Within r2SCAN, TcFe2B (Cmcm) is found to have a density of 8.73 g/cm³, a formation energy ΔE_cp relative to the most competing phases of 43 meV per atom, a cohesive energy per atom of 5.63 eV per atom and an electronic density of states at the Fermi level N(E_F) of 0.55 per eV per atom.

Within r2SCAN, Sr3MgTcO6 (R-3c) is found to have a volume of 13.7 Å3/atom.

Ni3CoO4 (Cmmm) was studied in HSE06, where its E_f equals -1.47 eV per atom.

ZrRh4Ir (111) (P4/mmm) was studied in r2SCAN, where its specific surface energy equals 2.55 J/m2.